[HISS] Pt2Ir2La2P3 (#119), (100) slab, 8.2 Å film (remark: doubtful: it includes the strain energy of another functional's geometry): surface energy = 1.69 J/m2
[vdW-DF3-opt2] In2Hf6N (#164), (0001) slab, 15.3 Å film (remark: doubtful: it includes the strain energy of another functional's geometry): surface energy = 1.95 J/m2
[PET-OMat-S+D3(BJ) (machine-learned potential)] YP5 (yttrium pentaphosphide) (#11), (001) slab, 5.2 Å film: surface energy = 1.18 J/m2
[DFT-PBEsol] InCdTlBr6 (#149), (11-20) slab, 14.0 Å film: surface energy = 0.13 J/m2
[PET-OMAD-S (machine-learned potential)] MoRu6Al5 (Immm), (001) surface, 12.7 Å film: surface energy = 2.36 J/m2
[DFT (r2SCAN)] Zn2InAl2 (I4/mmm), (100) surface, 5.9 Å film: surface energy = 0.89 J/m2
[DFT-PBEsol] CrCoAs2 (#31), (100) slab, 6.9 Å film: surface energy = 1.65 J/m2
[hybrid DFT (HSE06)] Mo2Ti2N3 (#139), (100) slab, 8.4 Å film (remark: doubtful: it includes the strain energy of another functional's geometry): surface energy = 1.81 J/m2
[hybrid DFT (HSE06)] MgSr8Ba2 (#12), (100) slab, 8.3 Å film (remark: doubtful: it includes the strain energy of another functional's geometry): surface energy = 0.34 J/m2
[HISS+SOC] CaMgLaAg (P4mm), (110) surface, 10.6 Å film (remark: doubtful: it includes the strain energy of another functional's geometry): surface energy = 0.73 J/m2
[DFT (r2SCAN)] GaIn2Sr4 (#166), (10-11) slab, 14.3 Å film: surface energy = 0.66 J/m2
[rMS-RPBEl] OsLaGe3 (#107), (100) slab, 17.7 Å film (remark: doubtful: it includes the strain energy of another functional's geometry): surface energy = 1.20 J/m2